First-principles data

HSE06 ΔSCF on r²SCAN geometries run on amorphous InGaZnO4 of low density (4.75 g/cm³), O atom (of a hydroxyl; neighbours Ga at 1.96 Å (which has 4 O), In at 2.23 Å (5 O), Zn at 2.25 Å (4 O); H at 0.969 Å; 0.97 Å from the defect) at interstitial H (charge -1; as a hydroxyl; nearest metals Ga at 2.4 Å, Zn at 2.6 Å, In at 2.6 Å, Ga at 3.0 Å and Ga at 3.1 Å) (remark: a learned potential made the glass; metals trap two of the electrons, and in HSE06 such forms are almost never as stable as charge +1; includes a lasting rearrangement of the glass; without the cell's charged background, about 0.2 eV higher per unit of positive charge) finished: XPS chemical shift ΔEb of the O 1s level relative to its mean in the defect-free film = 1.88 eV